Computed values

Within r2SCAN molecular dynamics, the recoil ejection of HF from the surface of rearranged form of amorphous HfO2 with F, then modified (added HF: 5.0 per nm²) (T = 0 K, supercell area 1.19 nm², one trajectory following a 1.587 eV outward normal recoil of the whole HF species, with its F atom 2.49 Å deeper than the topmost atom and 1 F–Hf bond to the surface) (remark: may be off, as the trajectory didn't conserve energy well; a learned potential made the glass) is found to have a normal kinetic energy of HF at 13.3 fs of 1.31 eV, a normal kinetic energy of HF at 28.3 fs of 1.03 eV, a normal kinetic energy of HF at 46.3 fs of 0.79 eV, a normal kinetic energy of HF at 64.3 fs of 0.64 eV, a normal kinetic energy of HF at 85.3 fs of 0.52 eV and a normal kinetic energy of HF at 109.3 fs of 0.41 eV.

Within r2SCAN molecular dynamics, the recoil ejection of HF from the surface of α-cristobalite SiO2(101) with 4.9 F per nm², after adding 4.9 HF per nm² (non-covalently held HF, kicked as one body along the outward normal with 1.106 eV, F depth 1.21 Å from the topmost atom, 1.63 nm² cell, 0 K, one trajectory) (remark: may be off, as the trajectory didn't conserve energy well) is found to have a normal kinetic energy of HF at 16.3 fs of 1.03 eV, a normal kinetic energy of HF at 32.8 fs of 0.95 eV, a normal kinetic energy of HF at 49.3 fs of 0.79 eV, a normal kinetic energy of HF at 68.8 fs of 0.57 eV, a normal kinetic energy of HF at 92.8 fs of 0.39 eV and a normal kinetic energy of HF at 119.8 fs of 0.27 eV.